At the hybrid DFT (HSE06) level, the point defect Pd_Ge[0] (4-fold site) in tetragonal Ba2Pd4AuGe3 (P-4m2) (supercell of 30 atoms) shows an electronic density of states near the Fermi level (within about 0.4 eV) of 0.392 states/eV per atom. At the MN15 level, stannite-type Cu2ZnGeSe4 shows a calculated energy separation between the highest filled and lowest empty states of 2.401 eV. According to DFT (r2SCAN), Mg2Al3GaS4Se4 (P1) has a ΔHf of -1.2 eV atom⁻¹. According to DFT (r2SCAN), rhombohedral Co4Cu3(11-20) (R-3m) (film thickness 3.7 Å) has a net magnetic moment μ of 1.1 μB/atom.